Simulation summary

| Crystal | Theory | Remark | Result |
|---|---|---|---|
| isolated Sn adatom at the A-type step (square microfacet) of Ti(0001) | r²SCAN+rVV10 | this method missed its lab check on barriers | E$_{a}$ for hopping along the step foot 0.244 eV; interlayer hopping barrier E$_{a}$, upper step edge → lower terrace 1.084 eV; activation energy for step descent via the exchange mechanism, starting at the upper edge 0.177 eV |
| a single Bi adatom at a close-packed step of Nb(110) | r²SCAN+rVV10 | this method missed its lab check on barriers; the slab's magnetism may be an artefact | E$_{a}$ for hopping along the step foot 0.493 eV |